Calculations on V6CrGe (vanadium chromium germanide) in P3, trigonal with PET-OMat-S (machine-learned potential) yield a formation energy of -0.20 eV/atom.
With PBE0-1/3, we obtain for NaScAs2O7 in C2, monoclinic (+1% biaxial strain in the (001) plane) a calculated smallest direct gap of 7.405 eV.
Calculations on Hg3ZnS4 in Amm2 with DFT-LDA (remark: without LO-TO splitting) yield a highest zone-center phonon frequency of 313 cm-1.
With DFT (r2SCAN), we obtain for YBi2Cu3O6 (yttrium bismuth copper oxide) in C2/m, monoclinic a lattice constant a of 6.306 Å, a lattice constant b of 10.92 Å, a lattice constant c of 6.136 Å, a density of 6.638 g/cm³, a mean distance to the nearest neighbour of 1.949 Å and a β of the conventional cell of 110.1 °.
With DFT (r2SCAN), we obtain for Ta3NbN4 (tantalum niobium nitride) in Imm2, orthorhombic (+0.5% biaxial strain in the (010) plane) a longest distance from Nb to its first shell of neighbours of 2.248 Å and a strain normal to the (010) plane of -0.173 %.
With DFT (r2SCAN), we obtain for GeSiO4 in Fdd2, orthorhombic (+1.5% uniaxial strain along [001]) a longest distance from Si to its first shell of neighbours of 1.627 Å and a mean transverse strain of -0.632 %.
With DFT (PBEsol), we obtain for Ca6HfS8 (calcium hafnium sulfide) in Fm-3m, cubic (-1.5% uniaxial strain along [111]) a mean electron effective mass of 0.51 m_e.
Calculations on Ba2AuN (barium gold nitride) in Cmcm, orthorhombic (+2% biaxial strain in the (001) plane, other dimensions held) with MACE-MPA-0 (machine-learned potential) yield an energy relative to the unstrained cell of 5.977 meV/atom and a mean in-plane stress, positive in tension of 1.612 GPa.